Calculations on a 2D sheet of Ga2SeS (biaxially strained in plane by +3%) with DFT-PBE yield a CBM depth below vacuum of 4.44 eV. With AM05, we obtain for a 2D sheet of WMoS4 a CBM depth below vacuum of 3.93 eV. Calculations on a sheet of Sn2SSe (+0.8% uniaxial strain in its plane, at right angles to a shortest lattice vector) with HSE06@PBE yield a CBM depth below vacuum of 3.21 eV. With revPBE, we obtain for a 2D sheet of Ge4NH4Cl (remark: doubtful) a CBM depth below vacuum of 3.07 eV. With DFT-r2SCAN, we obtain for a 2D sheet of HfSSe a CBM depth below vacuum of 5.09 eV. Calculations on a 2D sheet of SnGeSSe (uniaxial strain εxx = -1%, x ∥ shortest lattice vector) with WC yield a CBM depth below vacuum of 3.88 eV. With DFT-PBE, we obtain for a 2D sheet of TiS2 (cell parameters taken from HfS2) a CBM depth below vacuum of 5.71 eV. With TPSS, we obtain for a 2D sheet of Ge2Sb2S5 a CBM depth below vacuum of 4.92 eV. With PBE+D3(BJ), we obtain for a 2D sheet of BiSbSeTe2 (+4.5% in-plane uniaxial strain perpendicular to the shortest lattice vector) a CBM depth below vacuum of 4.71 eV. With HSE06@PBE, we obtain for a sheet of Sn2Ge2Se5S3 (+2.4% biaxial strain in its plane) (remark: doubtful) a CBM depth below vacuum of 5.54 eV. With DFT (LDA), we obtain for a 2D sheet of InS a CBM depth below vacuum of 4.62 eV. With PBEsol+D3(BJ), we obtain for a sheet of InGaSSe (+2% uniaxial strain along a shortest lattice vector) (remark: doubtful) a CBM depth below vacuum of 4.38 eV. With DFT-HSE06, we obtain for a 2D sheet of MoS2 (-1.6% in-plane uniaxial strain perpendicular to the shortest lattice vector) a CBM depth below vacuum of 4.08 eV. With DFT-r2SCAN, we obtain for a 2D sheet of GeS (cell parameters taken from SnS) (remark: doubtful: it relaxed to a cell whose proportions differ from the given one's by over 8%) a CBM depth below vacuum of 3.52 eV. With DFT-PBEsol, we obtain for a 2D sheet of CdTeMoO6 a CBM depth below vacuum of 4.81 eV. Calculations on a 2D sheet of Tl3Ga3S2Se4 with DFT-PBEsol yield a CBM depth below vacuum of 4.65 eV.